Q: What does all-electron r2SCAN ΔSCF on r2SCAN+rVV10 geometries give for an N atom (bonded to 3 C) of gaseous trimethylamine (NMe3) (isolated molecular species)?
A: The ΔE_B(N 1s) relative to N bound to 3 H in NH3(g) is -0.76 eV.